compound & system & functional & remark & result \\
\hline
interstitial H at the metastable form of the coincidence interface of Si-terminated NiSi2(111) with O-terminated α-quartz SiO2(0001) & one solute atom per 0.88 nm², matched at 7:4 surface cells, rotated by 19.1°, SiO2 strained by 2.4% and 2.4% & r2SCAN & not checked against measurements; an idealized interface, with no sites tried inside the SiO2; the partner has distorted; the clean interface may be only metastable & minimum segregation energy over all sites, referenced to an interstitial site in bulk NiSi2 (negative = attractive) -2.04 eV \\
interstitial N at the Σ11 symmetric tilt grain boundary (113)[1-10] in NiSi2 with the fluorite (CaF2) structure & one solute per 0.72 nm² of boundary area & PBEsol & not checked against measurements & minimum segregation energy over all sites, referenced to an interstitial site in bulk NiSi2 (negative = attractive) -1.70 eV \\
interstitial O at the Si-terminated NiSi2(111)–Ta-terminated WC-type TaN(0001) coincidence boundary & 1 solute per 0.88 nm², 7:12 surface unit cell match, twist angle 10.9°, TaN strain -1% and -1% & RPBE & not checked against measurements; an idealized interface, with no sites tried inside the TaN & minimum segregation energy over all sites, referenced to an interstitial site in bulk NiSi2 (negative = attractive) -1.88 eV \\
N (interstitial) at the NiSi2/3C-SiC coincidence interface ((111)∥(111), both Si-terminated) & preferred interstitial site, one solute in every 1.13 nm², 9:13 surface cells coincident, 13.9° twist, SiC lattice strained by 2.9% and 2.9% & r2SCAN & not checked against measurements; an idealized interface, with no sites tried inside the SiC & segregation energy, E_seg, with the solute at an interstitial site in bulk NiSi2 as reference (negative for attraction) -1.96 eV \\
interstitial F at the coincidence interface of Si-terminated NiSi2(111) with Ti-terminated TiN(111) & one solute atom per 0.88 nm², matched at 7:12 surface cells, rotated by 10.9°, TiN strained by -2.8% and -2.8% & r2SCAN & not checked against measurements; an idealized interface, with no sites tried inside the TiN & minimum segregation energy over all sites, referenced to an interstitial site in bulk NiSi2 (negative = attractive) -2.59 eV \\